| formula | method | energy per unit interface area [J m⁻²] |
|---|---|---|
| Ni contact to GaAs (001) | r2SCAN | 0.82 |
| LaZn4 contact to AlGaN2 (0001) | r2SCAN | 1.22 |
| PdH contact to 4H-SiC (0001) | r2SCAN | -0.18 |
| ZrB2 contact to β-Ga2O3 (100) | r2SCAN | -1.63 |